Calculated properties

formula & space group & case & method & remark & average DOS within approximately ±0.4 eV of the Fermi level [states/eV per atom] & E − E(Imm2 ordering) [meV/atom] \\
\hline
Cu2 Ge1 S3 & No. 8 & Cm order & DFT (PBEsol) & doubtful: it relaxed to a cell whose proportions differ from the given one's by over 8% & 0.361 & 76.42 \\